First-principles data

[r2SCAN] Cd₃S₂Se (P6₃mc) (remark: without LO-TO splitting): highest optical phonon frequency at Γ = 291 cm-1
[mBEEF] Fe₄Pt₅ (I4/mmm): density of states N(E) averaged over approximately EF ± 0.2 eV = 0.906 states/eV per atom, near-EF spin polarization = -55.32 %, maximum spin magnetic moment on a single atom = 3.220 μB
[TM] Cd2SSe (I41/amd) (remark: doubtful: the gap is so narrow that the bands may be crossed or inverted): calculated lowest direct band-gap energy E_dir = 0.938 eV
[r2SCAN] rock-salt NbC (Fm3̄m), +2.25% uniaxial strain along [111]: density of states N(E) averaged over approximately EF ± 0.2 eV = 0.358 states/eV per atom, average electron speed at the Fermi level = 8.265 10⁵ m/s, strain energy per atom = 7.593 meV per atom, tension-positive uniaxial stress = 9.950 GPa
[HSE06] YAl₂CNO (R3̄m): calculated lowest direct band-gap energy E_dir = 1.962 eV
[MN15-L] Ti₂Cr (Cmcm), +1.2% uniaxial strain along [010]: density of states N(E) averaged over approximately EF ± 0.2 eV = 1.319 states/eV per atom
[r2SCAN] Mg₅ZnSe (P4/mmm): calculated Eg = 0.00 eV
[SCAN] HfRh2Pt (P4/mmm) (remark: doubtful: it includes the strain energy of another functional's geometry): E_f = -1.05 eV per atom
[HSEsol+SOC] PtSi (P4/nmm): frequency of the lowest Γ-point optical mode (negative values denote imaginary frequencies) = 113.2 cm-1
[MS2] Ag₂TiF₆ (P3̄1m): conduction-band effective mass = 0.72 m0
[AM05+U+SOC] Y₂AuZnSi₂ (P6̄m2): calculated Eg = 0.00 eV
[PBEsol] Nb₂VMoC₄ (R3m): density of states N(E) averaged over approximately EF ± 0.2 eV = 0.458 states/eV per atom, Hill-averaged shear modulus GH = 201.0 GPa, Young's modulus (Voigt–Reuss–Hill average) = 500.6 GPa, C11 = 583.4 GPa, C12 = 177.8 GPa, C13 = 220.1 GPa
[PBEsol] SrCO₃ (R3m): E_f = -2.34 eV per atom [observed: SrCO3 (Pnma): formation enthalpy -1220.1 kJ/mol (298 K)]
[rVV10+U] EuSnSeTe (R3̄m): magnetization M = 1.75 μ_B/atom
[r2SCAN] La₃AlO (Pm3̄m), +1.12% shear strain between [110] and [001]: frequency of the lowest Γ-point optical mode (negative values denote imaginary frequencies) = 90.20 cm-1
[WC] ordered Mg₀.₇₅Cd₀.₂₅O (P4̄3m): calculated Eg = 2.00 eV